Calculated properties

When Cu2Mg2ZnO5 [C2/m] is calculated with DFT-r2SCAN, the angle away from parallel or antiparallel alignment for the spiral's nearest rotating spins is 65 °.